DFT results

[DFT (r2SCAN)] Co3Mn2Y (P6/mmm, hexagonal): modulus of rigidity (G) = 54 GPa, Young's modulus (Y) = 141 GPa
[DFT (r2SCAN)] Co3Fe2MnSi2Ta4 (Amm2, orthorhombic): modulus of rigidity (G) = 134 GPa, Young's modulus (Y) = 337 GPa
[DFT (r2SCAN)] FeHf4Si (P4/mcc, tetragonal): modulus of rigidity (G) = 61 GPa, Young's modulus (Y) = 158 GPa
[DFT (r2SCAN)] Fe7Hf2Nb2Rh (R3m, rhombohedral): modulus of rigidity (G) = 89 GPa, Young's modulus (Y) = 227 GPa
[DFT (r2SCAN)] B16Cr3Ta4V13 (Pmmm, orthorhombic): modulus of rigidity (G) = 211 GPa, Young's modulus (Y) = 497 GPa
[DFT (r2SCAN)] K2Ti5Te8 (P2/m): modulus of rigidity (G) = 26 GPa, Young's modulus (Y) = 63 GPa
[DFT (r2SCAN)] Ba3IrO6 (P21/c, monoclinic): modulus of rigidity (G) = 24 GPa, Young's modulus (Y) = 68 GPa
[r²SCAN+rVV10] FeGa3O6 (C2/c, monoclinic): modulus of rigidity (G) = 74 GPa, Young's modulus (Y) = 197 GPa
[DFT (r2SCAN)] CuTaO3 (P-1): modulus of rigidity (G) = 19.4 GPa, Young's modulus (Y) = 52.4 GPa
[DFT (r2SCAN)] GaO3Sn (R-3, rhombohedral): modulus of rigidity (G) = 86 GPa, Young's modulus (Y) = 222 GPa
[r²SCAN+U] CaCuF4 (I4/mcm): modulus of rigidity (G) = 38 GPa, Young's modulus (Y) = 100 GPa
[r²SCAN+U] FeSbO4 (iron antimonate) (P-421m, tetragonal): modulus of rigidity (G) = 105 GPa, Young's modulus (Y) = 269 GPa
[r²SCAN+U] Fe17O24 (Pm, monoclinic): modulus of rigidity (G) = 57 GPa, Young's modulus (Y) = 155 GPa
[DFT (r2SCAN)] As2Se3 (arsenic triselenide) (Pbcn, orthorhombic): modulus of rigidity (G) = 3 GPa, Young's modulus (Y) = 8 GPa; vs observed: As2Se3 (amorphous): shear modulus = 6.87 GPa (glass, listed for glass transition range), Young's modulus = 18.5 GPa
[DFT (r2SCAN)] F2O3Si2 (R-3m, rhombohedral): modulus of rigidity (G) = 29 GPa, Young's modulus (Y) = 73 GPa
[DFT (r2SCAN)] CsORb (R-3m, rhombohedral): modulus of rigidity (G) = 5 GPa, Young's modulus (Y) = 13 GPa